DFT results

DFT (r2SCAN) gives the neutral V_La defect (next to 2 P, 1 Sb and 3 Te) in rhombohedral La8 P3 Sb1 Te4 (R-3m) (32-atom cell, chemical potentials of the pure elements) a formation energy of 3.3 eV.
MACE-MPA-0 (machine-learned potential) gives a neutral Zn interstitial in MgZnO2 (Pmc21) (32-atom cell, from the pure elements) a formation energy of 3.7 eV.